Simulation summary

vacuum-separated ZrO2 (101) slab containing 10 cation planes and constructed from the non-centrosymmetric orthorhombic structure (space group Pca2_1), bare slab, polar direction along c, face labels follow the polarization of the bulk-truncated structure | LDA on r²SCAN+rVV10 geometries (remark: not checked against measurements) | parent-crystal ΔE vs. bulk monoclinic (P21/c) 40.1 meV per cation
a free-standing (001) film of 6 cation layers cut from polar orthorhombic (Pca21) Hf0.5Zr0.5O2, polar axis c, Hf and Zr in alternate planes, with 1 × (O replaced by NH) on each face per 26 Å² cell, faces named by its polarization as cut | HSE06 on r²SCAN+rVV10 geometries (remark: not checked against measurements) | parent-crystal ΔE vs. bulk monoclinic (P21/c) 67.1 meV per cation
Pbcn HfO2 (111) slab in vacuum (3 cation layers), pristine surface, indexed using lattice parameters 4.9, 5.7 and 5.2 Å | LDA on r²SCAN+rVV10 geometries (remark: not checked against measurements) | parent-crystal ΔE vs. bulk monoclinic (P21/c) 184.9 meV per cation